When Ge on the Si site (GeSi) in C40 TaSi2 (16.7% Ge) is calculated with GGA-PBE, the DOS near EF (about ±0.4 eV) is 0.304 states/eV per atom.
When a neutral Nb vacancy defect (VNb) (4-fold site) in Nb5Ge3 [Fmmm, #69] (32-atom cell) is calculated with GGA-PBE, the DOS near EF (about ±0.4 eV) is 0.449 states/eV per atom.
When In3Al3N4P2 [P3m1, #156] is calculated with rSCAN, the DOS near EF (about ±0.4 eV) is 0.064 states/eV per atom.
When Sc on the Sr site (ScSr) in SrCuSb [P63/mmc, #194] (25% Sc) is calculated with WC, the DOS near EF (about ±0.4 eV) is 0.342 states/eV per atom.
We ran GGA-PBEsol on As substituting for Te (site 4 of 4) in a sheet of WMoTe4 (6.25% As) and found that its DOS near EF (about ±0.4 eV) is 0.311 states/eV per atom.
We ran PBE+D4 on B8 AlP (under -0.5% of biaxial strain in the (0001) plane) (remark: doubtful) and found that its DOS near EF (about ±0.4 eV) is 0.168 states/eV per atom.
We ran GGA-PBE on ordered Hf0.25Zr0.75C [Cmmm, #65] and found that its DOS near EF (about ±0.4 eV) is 0.160 states/eV per atom.
We ran GGA-PBEsol on neutral La on the Al site (LaAl) in La2Al2I [P63/mmc, #194] (30-atom cell) and found that its DOS near EF (about ±0.4 eV) is 0.545 states/eV per atom.